Calculated properties

Within PBEsol on HSE06 geometries, a complex of the copper interstitial and a calcium-on-aluminum substitution (Cu_i–Ca_Al) in α-aluminum(III) oxide in No. 167 (charge +2, spin 1, about C1 symmetry, nucleus: O with 1 Cu at 1.92 Å and 4 Al at 1.93 to 2.13 Å, 1.92 Å from the atom with the most spin) is found to have an isotropic ¹⁷O hyperfine constant A_iso of -15.0 MHz, an anisotropic part b of the ¹⁷O hyperfine interaction (A∥ = a_iso + 2b) of -14.2 MHz, a ¹⁷O quadrupole coupling constant of -3.28 MHz and a site spin magnetisation (Voronoi-cell integration) of 0.161 electrons.